DFT results

Compound & Space group & System & Method & Remark & Surface energy [J/m^2] \\
\hline
Ni$_2$Co$_7$ & #63 & (010) surface & DFT (r2SCAN) & - & 2.42 \\
LiTaO3 & R-3c & (01-18) surface & DFT (r2SCAN) & - & 1.23 \\
Pd2In3 & P-3m1 & (01-11) surface & DFT (r2SCAN) & - & 0.91 \\
In$_2$Sb$_4$Se$_9$ & #165 & (01$\bar{1}$1) surface & r2SCAN+rVV10 & - & 0.26 \\
K$_3$Se$_5$ & #1 & (010) surface & DFT (r2SCAN) & may be polar & 0.19 \\
Sr2Rh2Cu15 & R-3m & (10-11) surface & DFT (r2SCAN) & - & 1.17 \\
Zn$_3$HgTe$_4$ & #121 & (103) surface & DFT (r2SCAN) & - & 0.39 \\
Cu3Se2S & Cmcm & (100) surface & DFT (r2SCAN) & - & 0.41 \\
Sc2OsPd & Fm-3m & (331) surface & r2SCAN+rVV10 & - & 2.22 \\
karrooite (Ti$_2$MgO$_5$) & #63 & (023) surface & DFT (r2SCAN) & - & 0.87 \\
FeMn$_3$ & #47 & (110) surface & DFT (r2SCAN) & - & 1.77 \\
Sc3ZrN3 & C2/m & (31-2) surface & DFT (r2SCAN) & - & 1.38 \\